- cubic RuSi (No. 221), vacancy-mediated lanthanum diffusion, on the Si sublattice, in a pair with one Si vacancy: optB86b-vdW on r2SCAN geometries (remark: not checked against measurements) binding energy of the solute–vacancy pair (positive values mean binding) 0.12 eV